At the DFT-PBEsol level, tetragonal AgAl₂NiRu (No. 107) (remark: without LO-TO splitting) shows a maximum zone-center phonon frequency (no LO-TO splitting) of 335 1/cm.